At the DFT (r2SCAN) level, the (11-20) surface of KZnP (P63/mmc) (4.0 Å film) shows a CBM depth below vacuum of 1.46 eV. At the DFT (r2SCAN) level, W substituting for V in TiVMo6 (P4/mmm) (1 in 4) shows a cell length a of 4.430 Å, a cell length c of 6.269 Å, a mean dopant-site bond length (CN = 8) of 2.715 Å and a change in average atomic volume of 0.602 %. At the r2SCAN+rVV10 level, CuIr$_{2}$Ta (I4/mmm, #139) shows a DOS near E$_{F}$ (about ±0.4 eV) of 0.516 states/eV per atom. According to PET-MAD-S 1.6 (machine-learned potential), AuCu6Ga (Amm2) has an average volume per atom of 12.7 Å³/atom. At the DFT-LDA level, CdTa$_{11}$S$_{24}$ (P$\bar{6}$2m, #189) shows a DOS near E$_{F}$ (about ±0.4 eV) of 0.484 states/eV per atom. At the rev-vdW-DF2 level, Br substituting for S in TaSnS2Se2 (P-3m1) (1 in 8) shows a DOS near E$_{F}$ (about ±0.4 eV) of 0.437 states/eV per atom. At the DFT (PBEsol) level, the ordered Sn$_{0.25}$Ge$_{0.75}$ (11$\bar{2}$0) surface (R$\bar{3}$, #148) (15.5 Å film) shows a WF of 4.53 eV. At the HSE12+SOC level, Ga$_{2}$Pt$_{3}$Ca (P6/mmm, #191) shows a computed bandgap of 0.00 eV. At the DFT (r2SCAN) level, a neutral Pd vacancy in In$_{2}$Pd (I4/mcm, #140) (24-atom cell, Pd-rich) shows a formation enthalpy of 1.60 eV. At the r2SCAN-L level, Ta$_{2}$Cr$_{2}$C$_{3}$ (P$\bar{1}$, #2) shows a DOS near E$_{F}$ (about ±0.4 eV) of 0.518 states/eV per atom. According to hybrid DFT (HSE06), a neutral In vacancy (site 2 of 4) in AlIn$_{4}$P$_{2}$As$_{3}$ (P1, #1) (30-atom cell) (remark: doubtful) has a computed widest band gap in the vicinity of the Fermi level of 0.406 eV and a total spin moment m$_{s}$ of the cell of 1.003 Bohr magnetons. At the DD-r2SCANH level, a neutral Sn-on-I antisite (4-fold site) in SnTl$_{2}$HgI$_{4}$ (C2/m, #12) (24-atom cell) (remark: doubtful) shows a total spin moment m$_{s}$ of the cell of 1 Bohr magnetons and a maximum site-projected spin moment of 0.273 Bohr magnetons.